r2SCAN gives CeCoGe₃ [I4mm, #107] an ε2 at 0.5 eV excluding the intraband (Drude) term of 54, an ε2 at 0.75 eV excluding the intraband (Drude) term of 39, an ε2 at 1 eV excluding the intraband (Drude) term of 31, an ε2 at 1.25 eV excluding the intraband (Drude) term of 31, an ε2 at 1.5 eV excluding the intraband (Drude) term of 33 and an ε2 at 2 eV excluding the intraband (Drude) term of 27.
r²SCAN+rVV10 predicts that BaLaPt2Sb2 [P-3m1] has an electric field gradient Vzz at Ba of -3.75 ×10²¹ V/m², an asymmetry parameter η of the Ba EFG tensor of 0.00, an unsigned quadrupole coupling constant (QCC) of Ba of 21.4 MHz, a highest pure quadrupole resonance frequency of barium of 10.7 MHz, an electric field gradient Vzz at La of -2.28 ×10²¹ V/m² and an asymmetry parameter η of the La EFG tensor of 0.00.
r²SCAN+rVV10 gives Cs₂VSe₃ [Cmcm, #63] an onset of opposite-spin states below the top of the valence band of 0.11 eV and an absolute difference between majority- and minority-spin CBM energies of 0.58 eV.
r2SCAN gives HfTa4B6 [Cmmm] a lightness in the CIE L*a*b* color space of 77, a redness (a*) of 1, a CIELAB b* (+ yellow, − blue) of 6 and a CIE 1976 a,b chroma of 6.
r²SCAN+U gives CuPdP₂O₇ [C2/c, #15] (remark: Some of its fitted couplings may be false, so none of these values can be relied on) a ΘCW of 1.6 K.
r2SCAN predicts that PdPt₁₀In₆ [C2/m, #12] has an E_form of -0.5 eV/atom.
r2SCAN predicts that LiPdPb [P6₃/mmc, #194] has a reflectivity (450 nm) of 55 %, a reflectivity (550 nm) of 58 %, a reflectivity (633 nm) of 75 % and a reflectivity (650 nm) of 77 %.
HSE06 gives C13H7Cl2N2O2 [P-1] a calculated smallest valence-to-conduction band separation at the same k-point of 2.16 eV.